Formula & Space group & Theory & Formation energy from the elements [eV atom⁻¹] \\
\hline
hexagonal Y$_3$Si$_5$ & - & r2SCAN & -0.70 \\
trigonal Al1 In1 P2 & P3m1 & LAK & -0.58 \\
NaMgAs & P4/nmm & r2SCAN+rVV10 & -0.78 \\
orthorhombic Ba1 F2 O3 W1 & Pbcm & r2SCAN & -3.09 \\
monoclinic Hf1 O9 Ta2 Zr1 & Pm & HSE06 & -3.25 \\
tetragonal As4 Cd1 Ga2 Sn1 & I$\bar{4}$2m & r2SCAN+rVV10 & -0.29 \\
monoclinic Nb1 O10 V3 & P2$_1$ & r2SCAN+U & -2.47 \\
hexagonal Fe1 Mn1 Ni6 & P$\bar{6}$m2 & r2SCAN & -0.14 \\